Calculated properties

1. CsTmZnS3 (Cmcm): r2SCAN+rVV10 nearest-neighbour bond length d(Zn–S) 2.30 Å, nearest-neighbour bond length d(Tm–S) 2.70 Å, nearest-neighbour bond length d(Cs–S) 3.50 Å
2. Cs3CoI5 (Pnma): r2SCAN+U+rVV10 nearest-neighbour bond length d(Co–I) 2.60 Å, nearest-neighbour bond length d(Cs–I) 3.73 Å
3. Ag2CuGeS4 (I-4): DFT-r2SCAN nearest-neighbour bond length d(Ge–S) 2.24 Å, nearest-neighbour bond length d(Cu–S) 2.27 Å, nearest-neighbour bond length d(Ag–S) 2.51 Å
4. C3H3IO2 (Cmce): r2SCAN+rVV10 nearest-neighbour bond length d(H–O) 1.01 Å, nearest-neighbour bond length d(C–H) 1.08 Å, nearest-neighbour bond length d(C–O) 1.24 Å, nearest-neighbour bond length d(C–I) 2.07 Å
5. YMg (P4/nmm): DFT-r2SCAN nearest-neighbour Mg–Mg distance 3.11 Å, nearest-neighbour bond length d(Y–Mg) 3.41 Å
6. Ac2TiVO6 (P21/c): r2SCAN+U nearest-neighbour bond length d(Ti–O) 1.97 Å, nearest-neighbour bond length d(V–O) 2.08 Å, nearest-neighbour bond length d(Ac–O) 2.54 Å
7. EuAgP4O12 (P21/c): DFT-r2SCAN nearest-neighbour bond length d(P–O) 1.48 Å, nearest-neighbour bond length d(Eu–O) 2.37 Å, nearest-neighbour bond length d(Ag–O) 2.44 Å
8. Hf2Co (I4/mcm): DFT-r2SCAN nearest-neighbour bond length d(Hf–Co) 2.68 Å
9. Rb3NaCu2P2 (Pm): r2SCAN+rVV10 nearest-neighbour bond length d(Cu–P) 2.21 Å, nearest-neighbour bond length d(Na–P) 3.11 Å, nearest-neighbour bond length d(Rb–P) 3.30 Å, nearest-neighbour bond length d(Rb–Na) 3.37 Å, nearest-neighbour Rb–Rb distance 3.38 Å
10. ScFePt6 (P4/mmm): DFT-r2SCAN nearest-neighbour bond length d(Fe–Pt) 2.74 Å, nearest-neighbour Pt–Pt distance 2.74 Å, nearest-neighbour bond length d(Sc–Pt) 2.78 Å
11. Y3Sc7Rh4 (C2/m): DFT-r2SCAN nearest-neighbour bond length d(Sc–Rh) 2.60 Å, nearest-neighbour bond length d(Y–Rh) 3.00 Å
12. CaAu3Ge (I4mm): DFT-r2SCAN nearest-neighbour bond length d(Au–Ge) 2.43 Å, nearest-neighbour bond length d(Ca–Au) 3.32 Å
13. CoMn2RuN4 (P1): DFT-r2SCAN nearest-neighbour bond length d(Mn–N) 1.87 Å, nearest-neighbour bond length d(Co–N) 1.88 Å, nearest-neighbour bond length d(Ru–N) 1.92 Å
14. Ti6IrIn (Pm-3): DFT-r2SCAN nearest-neighbour Ti–Ti distance 2.41 Å, nearest-neighbour bond length d(Ti–Ir) 2.83 Å, nearest-neighbour bond length d(Ti–In) 2.89 Å
15. Ca3BiN (P63/mmc): r2SCAN+rVV10 nearest-neighbour bond length d(Ca–N) 2.34 Å, nearest-neighbour bond length d(Ca–Bi) 3.45 Å
16. Cs4Rb2ZnCoO5 (Cm): r2SCAN+U nearest-neighbour bond length d(Co–O) 1.82 Å, nearest-neighbour bond length d(Zn–O) 1.88 Å, nearest-neighbour bond length d(Rb–O) 2.74 Å, nearest-neighbour bond length d(Cs–O) 2.92 Å
17. Ti5Zn2C3 (R-3m): DFT-r2SCAN nearest-neighbour bond length d(Ti–C) 2.07 Å, nearest-neighbour bond length d(Ti–Zn) 2.86 Å
18. ordered Sr0.5Ca0.5S (P63/mmc): r2SCAN+rVV10 nearest-neighbour bond length d(Ca–S) 2.86 Å, nearest-neighbour bond length d(Sr–S) 2.99 Å
19. Y2CoCdC (P4/mmm): DFT-r2SCAN nearest-neighbour bond length d(Co–C) 1.84 Å, nearest-neighbour bond length d(Y–C) 2.54 Å, nearest-neighbour bond length d(Y–Cd) 3.14 Å
20. LiCdMoF6 (P-31c): r2SCAN+U nearest-neighbour bond length d(Li–F) 2.02 Å, nearest-neighbour bond length d(Mo–F) 2.07 Å, nearest-neighbour bond length d(Cd–F) 2.24 Å
21. Cs5AgAs2 (R-3m): r2SCAN+rVV10 nearest-neighbour bond length d(Ag–As) 2.52 Å, nearest-neighbour bond length d(Cs–As) 3.65 Å, nearest-neighbour bond length d(Cs–Ag) 3.67 Å, nearest-neighbour Cs–Cs distance 3.85 Å
22. BiCuNiO4 (Imma): r2SCAN+U nearest-neighbour bond length d(Cu–O) 2.07 Å, nearest-neighbour bond length d(Bi–O) 2.10 Å, nearest-neighbour bond length d(Ni–O) 2.10 Å
23. NbRh2 (Pnma): DFT-r2SCAN nearest-neighbour bond length d(Nb–Rh) 2.67 Å
24. CsNa2VSe4 (I-42m): r2SCAN+rVV10 nearest-neighbour bond length d(V–Se) 2.28 Å, nearest-neighbour bond length d(Na–Se) 2.90 Å, nearest-neighbour bond length d(Cs–Se) 3.64 Å